Computed values

WC gives Ti2Mo2CN (Imm2, orthorhombic) ((100) in-plane biaxial strain of -4.5%) a density of electronic states g(E) within roughly 0.2 eV on either side of the Fermi level of 0.752 states/eV per atom. PBEsol predicts that rhombohedral Bi (R-3m) (+2% biaxial strain in the (10-10) plane) has a density of electronic states g(E) within roughly 0.2 eV on either side of the Fermi level of 0.112 states/eV per atom, a strain energy per atom of 4.653 meV/atom and a mean in-plane stress σ_∥ (positive = tensile) of 1.109 GPa. PBEsol gives CrPt6P (P4/mmm, tetragonal) a density of electronic states g(E) within roughly 0.2 eV on either side of the Fermi level of 1.151 states/eV per atom, a spin polarisation of the electronic states near the Fermi level of 37.16 %, a maximum local spin moment of 2.902 Bohr magnetons, a magnetocrystalline anisotropy energy E_MCA (positive favors an easy axis) of 0.647 meV/atom, a MAE density (easy axis if positive) of 7.107 MJ/m³ and an atomic orbital magnetic moment (most magnetic element) of 0.150 Bohr magnetons. HSE03+SOC gives Hf3Ge2 (P4/mbm, tetragonal) ([001], [110] shear strain component = +6.75%) a density of electronic states g(E) within roughly 0.2 eV on either side of the Fermi level of 0.541 states/eV per atom. PBEsol predicts that LiBa2RuO6 (I4/mmm) (on the lattice of LiSr2RuO6) has a density of electronic states g(E) within roughly 0.2 eV on either side of the Fermi level of 0.477 states/eV per atom, an arithmetic mean of the Voigt and Reuss shear moduli of 68.18 GPa, a Young's modulus (Voigt–Reuss–Hill average) of 177.0 GPa, a ν_VRH of 0.298, a polycrystalline P-wave velocity of 5.897 km s⁻¹ and a polycrystalline transverse sound velocity of 3.164 km s⁻¹. PBEsol predicts that Sc5IrIn4 (P4/mmm, tetragonal) ((001) in-plane biaxial strain of +1%) has a density of electronic states g(E) within roughly 0.2 eV on either side of the Fermi level of 0.786 states/eV per atom, a strain energy per atom of 0.877 meV/atom and a mean in-plane stress σ_∥ (positive = tensile) of 0.849 GPa. PBEsol gives RuIr8 (I4/mmm, tetragonal) (under uniaxial strain of -1.5% in the [100] direction) a density of electronic states g(E) within roughly 0.2 eV on either side of the Fermi level of 0.824 states/eV per atom, a strain energy per atom of 6.564 meV/atom and a σ (uniaxial, tension positive) of -10.17 GPa. WC gives Fe3Au5CoNi (Pm) a density of electronic states g(E) within roughly 0.2 eV on either side of the Fermi level of 0.906 states/eV per atom, a spin polarisation of the electronic states near the Fermi level of -72.02 % and a maximum local spin moment of 2.925 Bohr magnetons. PBEsol gives Au6NiBi (P4/mmm, tetragonal) (same cell size and shape as Pd6NiBi) a density of electronic states g(E) within roughly 0.2 eV on either side of the Fermi level of 0.358 states/eV per atom, an arithmetic mean of the Voigt and Reuss shear moduli of 35.67 GPa, a Young's modulus (Voigt–Reuss–Hill average) of 103.0 GPa, an elastic stiffness coefficient c11 of 327.7 GPa, an elastic stiffness coefficient c12 of 290.3 GPa and an elastic stiffness coefficient c13 of 293.5 GPa. HSE06 predicts that GeSe (P63/mmc) (-2.4% biaxial strain in the (10-10) plane) has a density of electronic states g(E) within roughly 0.2 eV on either side of the Fermi level of 0.046 states/eV per atom, a strain energy per atom of 9.611 meV/atom and a mean in-plane stress σ_∥ (positive = tensile) of -2.918 GPa. r2SCAN+rVV10 gives Y2Ni2Zn (Immm) a density of electronic states g(E) within roughly 0.2 eV on either side of the Fermi level of 0.619 states/eV per atom. HSE06 predicts that η-AuSn4 (Ccce) (remark: doubtful: the k-mesh, or the interpolation on it, may be too coarse) has a density of electronic states g(E) within roughly 0.2 eV on either side of the Fermi level of 0.361 states/eV per atom. r2SCAN gives Mo3Co2NiSi3 (P3m1, trigonal) (under uniaxial strain of +2% in the [1-100] direction) a density of electronic states g(E) within roughly 0.2 eV on either side of the Fermi level of 0.513 states/eV per atom, a strain energy per atom of 1.487 meV/atom and a σ (uniaxial, tension positive) of 1.910 GPa. WC gives Co3Ni (P-6m2) a density of electronic states g(E) within roughly 0.2 eV on either side of the Fermi level of 0.974 states/eV per atom, an average Fermi velocity of 3.008 10⁵ m/s, a spin polarisation of the electronic states near the Fermi level of -68.34 % and a maximum local spin moment of 1.681 Bohr magnetons. HSE06 gives Co5Fe3 (Cmmm, orthorhombic) a density of electronic states g(E) within roughly 0.2 eV on either side of the Fermi level of 0.197 states/eV per atom, a spin polarisation of the electronic states near the Fermi level of 21.68 % and a maximum local spin moment of 3.271 Bohr magnetons. HSE06 predicts that AlB2 (P6/mmm) has a density of electronic states g(E) within roughly 0.2 eV on either side of the Fermi level of 0.105 states/eV per atom. HSE06 predicts that Ti2PtCuAl2 (P-6m2) (-2.4% uniaxial strain along [1-100], other dimensions held) has a density of electronic states g(E) within roughly 0.2 eV on either side of the Fermi level of 0.567 states/eV per atom, a strain energy per atom of 8.041 meV/atom and a σ (uniaxial, tension positive) of -7.348 GPa. LDA predicts that TlGaSTe (P3m1) (+2% biaxial strain in the (0001) plane) has a density of electronic states g(E) within roughly 0.2 eV on either side of the Fermi level of 0.093 states/eV per atom. optB88-vdW gives Ta3Mo5 (P4/mmm, tetragonal) a density of electronic states g(E) within roughly 0.2 eV on either side of the Fermi level of 0.483 states/eV per atom. N12-SX gives NiSi (Pmmn, orthorhombic) ([001], [010] shear strain component = +1.12%) a density of electronic states g(E) within roughly 0.2 eV on either side of the Fermi level of 0.183 states/eV per atom and an average Fermi velocity of 8.033 10⁵ m/s. r2SCAN predicts that CoIr2Si4 (C2/m, monoclinic) (same cell size and shape as CoIr2Ge4) has a density of electronic states g(E) within roughly 0.2 eV on either side of the Fermi level of 0.293 states/eV per atom, a spin polarisation of the electronic states near the Fermi level of -3.83 % and a maximum local spin moment of 0.707 Bohr magnetons. SCAN predicts that TiRu2MoN4 (P-3m1, trigonal) has a density of electronic states g(E) within roughly 0.2 eV on either side of the Fermi level of 0.820 states/eV per atom. PBEsol+SOC predicts that YbNiIn2 (Cmcm, orthorhombic) has a density of electronic states g(E) within roughly 0.2 eV on either side of the Fermi level of 0.446 states/eV per atom. vdW-DF-cx predicts that Zn2InSb2 (I4/mmm, tetragonal) ((110) in-plane biaxial strain of +2.4%) has a density of electronic states g(E) within roughly 0.2 eV on either side of the Fermi level of 0.342 states/eV per atom, a strain energy per atom of 2.449 meV/atom and a mean in-plane stress σ_∥ (positive = tensile) of 0.765 GPa.